DFT (r2SCAN) gives substitutional O on the Cl site (O_Cl) in rock salt potassium chloride (doped with 6.25% oxygen) a unit-cell parameter a of 6.251 Å, a ⟨d⟩ from the doped site to its 6 NNs of 2.973 Å and an atomic volume change ΔΩ/Ω_0 of -1.859 %.
r2SCAN+rVV10+SOC predicts that substitutional P on the Sn site (P_Sn) (site 5 of 5) in monoclinic Sn5Ge3Si4 (space group Pm) (1 out of 10) has a density of states N(E) averaged over approximately E_F ± 0.4 eV of 0.171 states/eV per atom.
DFT (r2SCAN) predicts that substitutional Sb on the Bi site (Sb_Bi) in hexagonal Sc2PBi (space group P63/mmc) (1 out of 8) has a density of states N(E) averaged over approximately E_F ± 0.4 eV of 0.405 states/eV per atom.
HSEsol predicts that tetragonal Mg4RhNi(110) (space group P4/mmm) (film thickness 4.4 Å) has a theoretical electronic band gap of 0.00 eV.